Computed values

Compound & Symmetry & Theory & Remark & Formation energy from the elements [eV/atom] \\
\hline
HfNiCuIn & F$\bar{4}$3m, #216 & optB86b-vdW & - & -0.33 \\
NbPd$_2$ & Immm, #71 & SCAN & - & -0.47 \\
LiInGeF$_6$ & P312, #149 & r2SCAN+SOC & - & -2.64 \\
Ga$_7$NAs$_6$ & R3, #146 & r2SCAN+D3(BJ)-ATM & - & -0.40 \\
ordered HgS$_{0.25}$Te$_{0.75}$ & Cm, #8 & optB88-vdW & - & -0.21 \\
MnHfO$_3$ & R$\bar{3}$, #148 & DFT (r2SCAN) & - & -3.00 \\
Cu2AgVTe4 & P-42m & DFT-PBEsol & - & -0.17 \\
La2AsN & P4/mmm & hybrid DFT (HSE06) & - & -1.18 \\
Sc3AlC & Cmmm & DFT-PBEsol & - & -0.55 \\
KAuO$_2$ & C2/m, #12 & DFT (LDA) & doubtful: it includes the strain energy of another functional's geometry & -1.02 \\
Ba$_2$P & Pnnm, #58 & GAM & - & -0.46 \\
CuSnS$_3$ & R$\bar{3}$, #148 & r2SCAN+D3(BJ) & - & -0.34 \\